At the RPBE//r2SCAN+rVV10 level, the reaction O-H* + BCl3 → O-BCl2* + HCl (first ligand exchange) on hydroxylated m-HfO2(-111) surface with 2.3 nm⁻² terminal OH, 2.3 nm⁻² bridging OH and 2.3 nm⁻² H2O (1.31 nm² supercell) (remark: not checked against measurements; includes a rearrangement of the surface; other bonds change too) shows a reactant E_ad (negative for exothermic adsorption) of -0.72 eV.
According to PBE0-D3(BJ) on r2SCAN+rVV10 geometries, the reaction W-O + NH3 → W-NH2 + H-O of one molecule with one W-O bond in a-WO3 (1.69 Å W–O, a typical choice, attacked W with 6 O around it, leaving O with 1 W around it) (remark: not checked against measurements; a learned potential made the glass; other bonds change too; its cells are open ones, with large voids; the search is unsure in glasses with a metal) has a reactant complex energy with respect to the isolated molecule and the empty glass of -1.27 eV.